Simulation summary

monoclinic ordered In₀.₂₅Ga₀.₂₅Al₀.₅N (space group Cm), neutral V_Ga center (site 2 of 2), 32-atom cell
functional: PBE0
remark: doubtful
theoretical widest gap near the Fermi level: 1.057 eV

trigonal ordered Cd₀.₅Hg₀.₅S₀.₅Se₀.₅ (space group P3m1), Te_Se center, 1 in 9
functional: HSEsol
theoretical widest gap near the Fermi level: 0.704 eV
theoretical gap between filled and empty levels: 0.704 eV